DFT results

ThZrTiO₆ (Cm, monoclinic), +1.6% uniaxial deformation along [100] | DFT-PBEsol | harmonic average of the effective mass of holes over crystal directions 1.446 mₑ | E_strain 1.705 meV/atom | uniaxial normal stress (compression negative) 2.560 GPa
PbInAlF₆ (P312, trigonal) | rMS-RPBEl (remark: doubtful: it relaxed to a cell whose proportions differ from the given one's by over 8%) | harmonic average of the effective mass of holes over crystal directions 3.500 mₑ